NbTaO$_{4}$ in I4$_{1}$, tetragonal by DFT-r2SCAN -> incompressibility 242 GPa
Cr$_{2}$CaSe$_{4}$ in P2/m, monoclinic by derived from the RPA on the spins' coupling (on r2SCAN+U's orbitals) (remark: too small to rank the orders) -> E$_{FM}$ − E$_{AFM}$ for the lowest antiparallel configuration (RPA) -1.8 meV per magnetic atom